Calculated properties

ωB97X gives chalcopyrite CuAlSe2 (space group I-42d) (+1% biaxial strain in the (100) plane) a calculated energy band gap of 6.74 eV. When unstrained CuAlSe2 (I-42d) is measured, the band gap is 2.6 eV.